DFT-r2SCAN gives cubic Rb2TlCrF6 in Fm-3m, no. 225 a total magnetic moment per atom of 0.30 μ_B/atom.